Computed values

When a (110) film of Sc2RuIr (around 9 Å in thickness) is calculated with r2SCAN meta-GGA, the density of states within about 0.2 eV of the Fermi energy is 0.778 states/eV per atom.

When a neutral vacancy on the zinc sublattice (next to 4 Te) in HgZn4STe4 (Cm) (30-site supercell, all Δμ = 0 relative to the elemental phases) is calculated with r2SCAN meta-GGA (remark: doubtful), the defect formation enthalpy ΔHf is 2.58 eV.

We ran r2SCAN meta-GGA on neutral zinc on the platinum site (5-fold site) in Ba2Pt3ZnSi4 (P-4m2) (30 atoms per supercell) and found that its average outward relaxation of the first-neighbor shell around the defect is 0.172 Å and its displacement d_max of the most displaced host atom is 0.263 Å.

When a neutral vacancy on the germanium sublattice (site 5 of 6) in Sn2Si2Ge3 (P1) (42-site supercell, all Δμ = 0 relative to the elemental phases) is calculated with DFT (PBEsol) (remark: doubtful: a label or description may not fit the structure that was computed), the defect formation enthalpy ΔHf is 2.40 eV.

We ran HSE06 hybrid DFT on calcium on the magnesium site in SrMgTiPt2 (I-4m2) (1/5 substitution) and found that its density of states within about 0.4 eV of the Fermi energy is 0.616 states/eV per atom.

We ran DFT (PBEsol) on AgSn (P63/mmc) and found that its density of states within about 0.4 eV of the Fermi energy is 0.356 states/eV per atom.

When germanium on the nitrogen site in La5NO2S4 (P-1) (1/4 substitution) is calculated with HISS, the calculated largest energy gap near the Fermi level is 1.043 eV, the calculated ε(lowest unoccupied) − ε(highest occupied) is 0.950 eV, the total spin moment per cell is 1 Bohr magnetons and the maximum spin magnetic moment on a single atom is 0.388 Bohr magnetons.

When sodium on the calcium site in C15 CaPd2 (dopant: Na, 12.5%) is calculated with DFT-LDA, the density of states within about 0.4 eV of the Fermi energy is 0.493 states/eV per atom.

We ran r2SCAN meta-GGA on silver on the palladium site in V5Pd (C2/m) (1/4 substitution) and found that its density of states within about 0.4 eV of the Fermi energy is 0.988 states/eV per atom.

We ran HSE06+D3(BJ) on neutral selenium on the tellurium site (site 6 of 8) in Bi4Sb2SeTe8 (P3m1) (45-site supercell, all Δμ = 0 relative to the elemental phases) (remark: doubtful: it includes the strain energy of another functional's geometry) and found that its defect formation enthalpy ΔHf is -0.07 eV.

We ran PET-OMat-S (machine-learned potential) on InBP2 (P3m1) and found that its bulk modulus K is 84 GPa.

When Ga2Si2O7 (C2/m) is calculated with r2SCAN meta-GGA, the mean separation ⟨d⟩ between gallium and its 6 closest neighbors is 2.020 Å.